Computed values

Task: estimate the DFT-HSE06 result for CuIrO6Zn2 (P2_1/c, monoclinic).
Answer: sizes of the largest moments within atomic spheres (Ir) 0.82 μB and sizes of the largest moments within atomic spheres (O) 0.24 μB

Task: estimate the DFT-HSE06 result for Cs2F5Mn (P4/mmm, tetragonal).
Answer: sizes of the largest moments within atomic spheres (Mn) 3.29 μB

Task: estimate the DFT-HSE06 result for ordered CoAs0.25P0.75 (Pm, monoclinic).
Answer: sizes of the largest moments within atomic spheres (Co) 0.87 μB

Q: What does DFT-HSE06 give for Ge2Mn2O7 (C2/m, monoclinic)?
A: The sizes of the largest moments within atomic spheres (Mn) is 3.41 μB.